DFT results

amorphous In2O3, O atom (bonded to 4 In; to 3 In without the defect; 3.82 Å from the defect) at interstitial H (charge -1; as a hydroxyl; nearest metals In at 2.5 Å, In at 2.6 Å, In at 2.8 Å, In at 2.9 Å and In at 3.3 Å) by DFT-r2SCAN (remark: such values missed their lab check; a learned potential made the glass; it may ionize in a larger cell; metals trap two of the electrons, and in HSE06 such forms are almost never as stable as charge +1) => C_Q (e²qQ/h) of ¹⁷O 3.02 MHz, EFG asymmetry parameter η 0.41
a-In–Ga–Zn–O with cation ratio In:Ga:Zn = 1:2:1, O atom (bonded to 1 In and 2 Ga; 2.94 Å from the defect) at an O vacancy holding one H (charge -1; as H on metal; the missing O was bonded to 2 Ga and 1 Zn; nearest metals Ga at 1.4 Å, Ga at 2.1 Å, Zn at 2.6 Å, Ga at 2.9 Å and Ga at 3.1 Å) by LAK on r²SCAN geometries (remark: such values missed their lab check; a learned potential made the glass; it may ionize in a larger cell; metals trap two of the electrons, and in HSE06 such forms are almost never as stable as charge +1) => C_Q (e²qQ/h) of ¹⁷O 5.34 MHz
a-InGaZnO4 model prepared by cooling at 3 K/ps, O atom (bonded to 1 In, 1 Ga and 1 Zn; 3.42 Å from the defect) at interstitial H (charge -1; as a hydroxyl; nearest metals Ga at 2.4 Å, Zn at 2.4 Å, In at 2.5 Å, In at 2.8 Å and Ga at 3.3 Å) by LAK on r²SCAN geometries (remark: such values missed their lab check; a learned potential made the glass; it may ionize in a larger cell; metals trap two of the electrons, and in HSE06 such forms are almost never as stable as charge +1; includes a lasting rearrangement of the glass) => C_Q (e²qQ/h) of ¹⁷O 4.96 MHz
a-In–Ga–Zn–O with cation ratio In:Ga:Zn = 1:3:6, O atom (bonded to 1 Ga and 3 Zn at 1.87 to 2.04 Å), defect-free, melt-quenched sample 7 by DFT-r2SCAN (remark: such values missed their lab check; a learned potential made the glass) => C_Q (e²qQ/h) of ¹⁷O -3.21 MHz, EFG asymmetry parameter η 0.36
amorphous Ga-Zn oxide (Ga:Zn = 1:5), O atom (bonded to 4 Zn; 3.19 Å from the defect) at interstitial H (charge -1; as H on metal; nearest metals Zn at 1.5 Å, Zn at 2.0 Å, Zn at 2.7 Å, Zn at 2.8 Å and Zn at 3.0 Å) by LAK on r²SCAN geometries (remark: such values missed their lab check; a learned potential made the glass; usually not the lowest form at this charge) => C_Q (e²qQ/h) of ¹⁷O 2.34 MHz
indium zinc oxide (amorphous, 5 In per 1 Zn), O atom (bonded to 2 In and 1 Zn at 1.99 to 2.09 Å), defect-free, melt-quenched sample 3 by HSE06 on r²SCAN geometries (remark: such values missed their lab check; a learned potential made the glass) => C_Q (e²qQ/h) of ¹⁷O 3.81 MHz
indium zinc oxide (amorphous, 1 In per 5 Zn), O atom (bonded to 1 In and 3 Zn at 1.95 to 2.13 Å), defect-free, melt-quenched sample 3 by HSE06 on r²SCAN geometries (remark: such values missed their lab check; a learned potential made the glass; the sign means little, as η is near 1) => C_Q (e²qQ/h) of ¹⁷O -3.16 MHz
indium gallium oxide (amorphous, 2 In per 1 Ga), O atom (bonded to 3 In and 1 Ga at 2.04 to 2.32 Å), defect-free, melt-quenched sample 6 by DFT-r2SCAN (remark: such values missed their lab check; a learned potential made the glass) => C_Q (e²qQ/h) of ¹⁷O -2.36 MHz, EFG asymmetry parameter η 0.48
indium gallium oxide (amorphous, 3 In per 1 Ga), O atom (bonded to 4 In at 2.15 to 2.36 Å), defect-free, melt-quenched sample 7 by DFT-r2SCAN (remark: such values missed their lab check; a learned potential made the glass) => C_Q (e²qQ/h) of ¹⁷O 2.33 MHz, EFG asymmetry parameter η 0.82
gallium zinc oxide (amorphous, 1 Ga per 1 Zn), O atom (bonded to 2 Ga and 1 Zn; 3.96 Å from the defect) at interstitial H (charge +1; as a hydroxyl; nearest metals Ga at 2.4 Å, Zn at 2.6 Å, Ga at 2.7 Å, Zn at 2.9 Å and Ga at 3.1 Å) by DFT-r2SCAN (remark: such values missed their lab check; a learned potential made the glass) => C_Q (e²qQ/h) of ¹⁷O 4.77 MHz, EFG asymmetry parameter η 0.69
indium gallium oxide (amorphous, 1 In per 5 Ga), O atom (bonded to 2 In and 1 Ga; 3.35 Å from the defect) at an O vacancy holding one H (charge -1; as H on metal; the missing O was bonded to 1 In and 2 Ga; nearest metals Ga at 1.3 Å, Ga at 1.8 Å, In at 2.4 Å, Ga at 3.1 Å and Ga at 3.6 Å) by HSE06 on r²SCAN geometries (remark: such values missed their lab check; a learned potential made the glass; the structure isn't a minimum in HSE06; it may ionize in a larger cell; metals trap two of the electrons, and in HSE06 such forms are almost never as stable as charge +1) => C_Q (e²qQ/h) of ¹⁷O 4.48 MHz
a-In–Ga–Zn–O with cation ratio In:Ga:Zn = 1:4:1, O atom (bonded to 1 In and 2 Ga; 2.99 Å from the defect) at interstitial H (charge +1; as a hydroxyl; nearest metals Ga at 2.4 Å, Ga at 2.4 Å, Ga at 2.8 Å, Zn at 3.0 Å and Ga at 3.1 Å) by HSE06 on r²SCAN geometries (remark: such values missed their lab check; a learned potential made the glass) => C_Q (e²qQ/h) of ¹⁷O 6.01 MHz
a-In–Ga–Zn–O with cation ratio In:Ga:Zn = 4:1:1, O atom (of a hydroxyl; neighbours Ga at 1.91 Å (which has 4 O), In at 2.28 Å (5 O), In at 2.61 Å (6 O); H at 0.970 Å; 0.97 Å from the defect) at interstitial H (charge -1; as a hydroxyl; nearest metals Ga at 2.4 Å, In at 2.7 Å, In at 2.7 Å, In at 2.9 Å and In at 3.1 Å) by HSE06 on r²SCAN geometries (remark: such values missed their lab check; a learned potential made the glass; metals trap two of the electrons, and in HSE06 such forms are almost never as stable as charge +1; includes a lasting rearrangement of the glass) => C_Q (e²qQ/h) of ¹⁷O -6.69 MHz, EFG asymmetry parameter η 0.80
amorphous Ga-Zn oxide (Ga:Zn = 2:1), O atom (bonded to 3 Ga; 2.85 Å from the defect) at an O vacancy holding one H (charge -1; as H on metal; the missing O was bonded to 2 Ga and 1 Zn; nearest metals Ga at 1.7 Å, Zn at 2.0 Å, Ga at 2.5 Å, Zn at 3.0 Å and Ga at 3.1 Å) by DFT-r2SCAN (remark: such values missed their lab check; a learned potential made the glass; metals trap two of the electrons) => C_Q (e²qQ/h) of ¹⁷O 5.13 MHz, EFG asymmetry parameter η 0.43
indium zinc oxide (amorphous, 1 In per 1 Zn), O atom (bonded to 1 In and 3 Zn; 3.37 Å from the defect) at interstitial H (charge +1; as a hydroxyl; nearest metals Zn at 2.5 Å, In at 2.6 Å, In at 2.6 Å, In at 2.7 Å and In at 3.1 Å) by DFT-r2SCAN (remark: such values missed their lab check; a learned potential made the glass; includes a lasting rearrangement of the glass) => C_Q (e²qQ/h) of ¹⁷O 2.18 MHz, EFG asymmetry parameter η 0.85
indium gallium oxide (amorphous, 1 In per 1 Ga), O atom (bonded to 3 In and 1 Ga at 2.02 to 2.33 Å), defect-free, melt-quenched sample 6 by HSE06 on r²SCAN geometries (remark: such values missed their lab check; a learned potential made the glass) => C_Q (e²qQ/h) of ¹⁷O 2.18 MHz